DFT results

YRuSi [P4/nmm, #129] by r2SCAN => charge-current spin polarization P_j (majority spin positive) 0.0 %, smallest principal plasma frequency 3.45 eV, largest principal plasma frequency 3.46 eV, ρ_0λ 16.4 10⁻¹⁶ Ω m², minimum ρλ over the transport axes 16.1 10⁻¹⁶ Ω m², ρλ along the worst axis 17.0 10⁻¹⁶ Ω m²
CsAgCl2 [I-4m2], temperature: 300 by PET-OMAD, anharmonic (SCPH) (on a structure that the potential relaxed and DFT didn't) => static frequency of the softest supercell mode at room temperature from SCPH with an MLIP 20 cm⁻¹, static frequency of the softest cell-doubling mode at room temperature (SCPH, machine-learned potential) 28 cm⁻¹, static ω(Γ) of the lowest optical mode, if IR-active, at room temperature (SCPH, MLIP) 42 cm⁻¹, SCPH anharmonicity score at room temperature computed with a machine-learned interatomic potential 0.45, MLIP-based SCPH lattice vibrational free energy at room temperature -71.8 meV/atom, onset temperature of phonon stability (SCPH, ML potential) 0.0 K
LiSCN [C2/m, #12] by r2SCAN+rVV10 => formation energy from the elements -0.44 eV atom⁻¹
MgZr2I4Cl2 [P-3m1, #164] by r2SCAN+rVV10 => formation energy from the elements -1.42 eV atom⁻¹
Sr6PdPt [R-3] by r2SCAN => flat-surface solar absorptance 40 %, −ε′/ε″ (633 nm) 1.15, R(633 nm) 67 %, visible light transmission (VLT) at 10 nm film thickness 58 %
sulvanite-type Cu3TaS4 [P-43m] by DD-r2SCANH with spin-orbit coupling => DD-r2SCANH minimum direct gap minus fundamental gap 0.54 eV
NaBi(CO3)2 [R-3] by r2SCAN => magnetic moment 0.00 μ_B/atom
ZrVO3(PO4) [P2_1/c, #14] by r2SCAN => cell volume per atom 18.7 Å^3/atom
Hf3SnC [Pm-3m, #221], wavelength: 633, thickness: 10 by PBEsol => minimum plasma frequency over polarization directions 3.54 eV, intermediate-to-maximum principal plasma frequency ratio 1, −ε′/ε″ (633 nm) 0.00, width of the photon-energy interval showing hyperbolic behaviour 0.00 eV, reflectance contrast between polarisations at 633 nm 0 points
beta-Li2ZrCl6 by r2SCAN+rVV10 => frequency of the lowest-lying optical mode 91 cm⁻¹, frequency of the highest optical mode at the Γ point (LO–TO splitting included) 399 cm⁻¹, combined spectral width of the hyperbolic regions 156 cm⁻¹, lowest IR-active phonon frequency 112 cm⁻¹
antiperovskite La3AlN by r2SCAN => formation energy from the elements -0.88 eV atom⁻¹
TlCa2Nb3O10 [P21/c] by r2SCAN => magnetic moment 0.00 μ_B/atom